When In2O3 (D5_3, Ia-3) is measured, the density is 7.179 g/cm³. When In2O3 (cubic, Ia-3) is measured, the cohesive energy is 4.4626 eV per atom (0 K). With r²SCAN+rVV10, we obtain for bixbyite diindium trioxide [#206] (spin-restricted) a crystallographic density Dx of 7.10 g cm⁻³ and a cohesive energy (E_coh) of 4.68 eV per atom.